First-principles data

DD-RSH-CAM run on ordered Mg0.125Zn0.875Se in F-43m, no. 216, substitutional F impurity at the Se site (F_Se), ordered alloy, 16e site, 3 Zn + 1 Mg neighbours at a mean 2.47 Å finished: nearest-neighbour distance dNN of F (neighbour: Mg), charge +1 = 1.86 Å, Δr(F) from the lattice site, q = +1 = 0.62 Å, nearest-neighbour distance dNN of F (neighbour: Mg), charge -1 = 1.83 Å, Δr(F) from the lattice site, q = -1 = 1.33 Å